{"formula": "NaNbO3 (sodium niobate)", "sg": "R3m, no. 160", "case": "+4.5% shear strain between [1-100] and [11-20]", "xc": "PBEsol", "electron effective mass m* [m0]": 0.47}
{"formula": "Zr4S5Se3", "case": "two-dimensional crystal", "xc": "LDA", "electron effective mass m* [m0]": 0.41}
{"formula": "BaCaHfZrO6", "sg": "Pmmm, no. 47", "case": "on the lattice of BaPbHfZrO6", "xc": "PBEsol", "electron effective mass m* [m0]": 0.49}
{"formula": "Cd5SSe4", "sg": "R3m, no. 160", "case": "+2% biaxial strain in the (001) plane", "xc": "PBE", "electron effective mass m* [m0]": 0.07}
{"formula": "WN2 (tungsten dinitride)", "sg": "Fd-3m, no. 227", "case": "+4.5% uniaxial strain along [001], other dimensions held", "xc": "PBE", "electron effective mass m* [m0]": 0.14}
{"formula": "Ta2O5 (tantalum pentoxide)", "sg": "Pmmn, no. 59", "case": "+3% biaxial strain in the (100) plane", "xc": "PW91", "remark": "doubtful", "electron effective mass m* [m0]": 0.67}
{"formula": "InAl4N5", "sg": "R-3m", "case": "-2.25% biaxial strain in the (0001) plane", "xc": "PBEsol", "electron effective mass m* [m0]": 0.56}
{"formula": "beta-sodium disulfide", "sg": "P6_3/mmc, no. 194", "case": "-1.5% biaxial strain in the (11-20) plane", "xc": "SCAN", "electron effective mass m* [m0]": 0.60}
{"formula": "TiSi2O6", "sg": "C2, no. 5", "xc": "GLLB-SC", "remark": "doubtful", "electron effective mass m* [m0]": 6.18}
{"formula": "Pb5S3Te2", "sg": "R-3m, no. 166", "case": "-1.6% biaxial strain in the (0001) plane", "xc": "PBE", "electron effective mass m* [m0]": 0.14}
{"formula": "rocksalt magnesium sulfide", "sg": "Fm-3m, no. 225", "xc": "r2SCAN", "electron effective mass m* [m0]": 0.35}
{"formula": "Y2Ga2AlInN6", "sg": "P1, no. 1", "case": "-0.8% biaxial strain in the (001) plane", "xc": "r2SCAN", "electron effective mass m* [m0]": 0.36}